Simulation summary

According to DFT-r2SCAN, Ag$_{5}$Au$_{2}$ intermetallic (#139) has an elastic tensor component C$_{33}$ of 137.2 GPa, an elastic tensor component C$_{44}$ of 43.34 GPa, a Poisson's ratio (Voigt–Reuss–Hill average) of 0.384, a longitudinal sound velocity v$_{l}$ (polycrystalline) of 3.468 km s⁻¹, a polycrystalline transverse sound velocity of 1.504 km s⁻¹ and a θ$_{D}$ from elastic constants of 195.4 K.